Sr2AuIn5 (111) [Cmcm, No. 63] was studied in r²SCAN, where its specific surface energy equals 0.62 J/m^2.